DFT results

formula & symmetry & method & near-Fermi-level density of states (DOS, window half-width ≈ 0.2 eV) [states/eV per atom] & mean Fermi velocity ⟨v$_{F}$⟩ [10⁵ m/s] \\
\hline
TaMoCoPt & Pmmm & MN12-SX & 0.341 & 8.626 \\